Computed values

crystal & space group & system & theory & remark & result & expt. \\
\hline
orthorhombic Ca2In8Ga & Cmmm, No. 65 & substitutional cadmium impurity at the indium site (CdIn) (site 3 of 3), 1 of 24 replaced & HSE06 & - & substitution energy 0.02 eV & - \\
monoclinic SnGe4C(010) slab & Cm, No. 8 & 3.8 Å slab & PBEsol & - & electron affinity χ 4.07 eV & - \\
monoclinic Ba2LaNbO6 & C2/m, No. 12 & - & DSH & - & calculated widest gap in the density of states around EF 5.763 eV; calculated energy gap between occupied and unoccupied states 5.763 eV & - \\
H2P2ZrO6 & - & substitutional nitrogen impurity at the oxygen site (NO) in a sheet, 1 of 18 replaced & r2SCAN & - & lattice constant a 5.473 angstrom; geometric thickness (center to center of the outermost atoms) 6.132 angstrom; mean shortest interatomic distance from the doping site 1.606 angstrom; relative change in area per atom 0.519 % & - \\
HfSeH2 & R-3m & sheet, 3 layers & r2SCAN+D3(BJ) & - & cleavage energy Ecl 0.42 J/m² & - \\
Sc9ZrAl2 & P4/mmm & - & r2SCAN & - & lattice constant a 4.464 angstrom; lattice constant c 13.62 angstrom & - \\
Pt2S2SeTe & P2/m & - & HSE03 & - & DOS within ~0.4 eV of EF 0.118 states/eV per atom & - \\
orthorhombic Mg6CdZnO8 & Cmmm, No. 65 & substitutional antimony impurity at the magnesium site (SbMg) (site 2 of 2), 1 of 12 replaced & HSE06 & - & substitution energy 8.05 eV & - \\
wurtzite-stannite Cu2CdSiS4 & - & substitutional germanium impurity at the copper site (GeCu), 1 of 8 replaced & PET-OMat-S (machine-learned potential) & - & substitution energy 1.85 eV & - \\
orthorhombic CaLa2Zn & Immm, No. 71 & neutral calcium vacancy defect (VCa), calculated in a cell of 36 atoms & PBEsol & - & mean radial shift ⟨Δr⟩ of the defect's first neighbours (negative if inward) -0.089 angstrom; displacement d_max of the most displaced host atom 0.560 angstrom & - \\
chalcopyrite cadmium tin diphosphide & - & substitutional gallium impurity at the cadmium site (GaCd), 1 of 8 replaced & r2SCAN+SOC & - & substitution energy 0.45 eV & - \\
monoclinic CrRu2 & C2/m, No. 12 & - & MACE-MPA-0 (machine-learned potential) & - & formation energy 0.04 eV atom⁻¹ & - \\
CuAsTe3 & Cmc21 & (110) surface, 12.4 Å film & HSE06 & - & calculated lowest direct bandgap 0.820 eV & - \\
hexagonal CaMg14Hf & P-6m2, No. 187 & neutral magnesium vacancy defect (VMg) (next to 12 Mg), calculated in a cell of 32 atoms & PBEsol & - & DOS within ~0.4 eV of EF 0.575 states/eV per atom & - \\
orthorhombic AuAg12Sn3 & Amm2, No. 38 & substitutional gallium impurity at the tin site (GaSn) (site 1 of 2), 1 of 6 replaced & LDA & - & DOS within ~0.4 eV of EF 0.297 states/eV per atom & - \\
Nb2Ru3In & P4/mmm & (110) surface, 6.7 Å film & BEEF-vdW & - & vacuum work function 4.71 eV & - \\
RuFeIr3 & - & (001) film, about 10 Å thick (on the ordered crystal's own axes), with Co for the outermost Ir & r2SCAN & doubtful & vacuum work function 4.71 eV & - \\
orthorhombic manganese ditelluride & Cmcm, No. 63 & - & HSE03 & - & highest spin magnetic moment among all atomic sites 4.069 Bohr magnetons & MnTe2 (pyrite, Pa-3): ordered moment = 5 μB (for Mn) \\
Sc2SbS & Pnma & (001) surface, 6.5 Å film & PBEsol & - & vacuum work function 2.23 eV & - \\
tetragonal Sr2Ir2GaSi & P4mm, No. 99 & substitutional arsenic impurity at the silicon site (AsSi), 1 of 4 replaced & r2SCAN & - & lattice constant a 4.238 angstrom; lattice constant c 7.786 angstrom; average distance from the dopant site to its 4 nearest neighbors 2.494 angstrom; change in cell volume per atom 0.345 % & - \\
tetragonal hafnium germanate & P-42_1m, No. 113 & substitutional antimony impurity at the germanium site (SbGe), 1 of 4 replaced & HSE06 & - & calculated widest gap in the density of states around EF 2.969 eV; calculated energy gap between occupied and unoccupied states 0.000 eV & - \\
trigonal RbPbTlBr6(11-20) slab & P312, No. 149 & 3.8 Å slab & HSE06 & - & electron affinity χ 4.09 eV & - \\
rhombohedral TaNi3(0001) slab & R-3m, No. 166 & 6.4 Å slab & HISS & doubtful: it includes the strain energy of another functional's geometry & E_surf 2.57 J/m² & - \\
monoclinic Y8FeGa2(110) slab & C2/m, No. 12 & 4.8 Å slab & HSE06 & - & calculated energy band gap 0.00 eV & - \\